{"compound": "monoclinic hafnium oxide", "space_group": "P21/c", "system": "Fe on the Hf site (Fe_{Hf}), charge -1, spin 5/2, about C1 symmetry, nucleus: O with 3 Hf at 2.13 to 2.24 Å and 1 Fe at 2.17 Å, 2.17 Å from the atom with the most spin", "method": "DD-PBE0 on HSE06 geometries", "isotropic ¹⁷O hyperfine coupling a [MHz]": -8.43, "axial ¹⁷O hyperfine coupling b (A∥ = a + 2b) [MHz]": -2.19, "quadrupole coupling eQVzz/h of ¹⁷O [MHz]": -1.17, "net spin on the atom (in its Voronoi cell) [electrons]": 0.072}
{"compound": "alpha-quartz silica", "system": "N on the O site complexed with As on the Si site (N_{O}–As_{Si}), charge +1, spin 1/2, about C1 symmetry, nucleus: O with 2 Si at 1.60 to 1.62 Å, 2.67 Å from the atom with the most spin", "method": "PBEsol on HSE06 geometries", "isotropic ¹⁷O hyperfine coupling a [MHz]": -0.38, "axial ¹⁷O hyperfine coupling b (A∥ = a + 2b) [MHz]": -11.7, "quadrupole coupling eQVzz/h of ¹⁷O [MHz]": -4.81, "net spin on the atom (in its Voronoi cell) [electrons]": 0.069}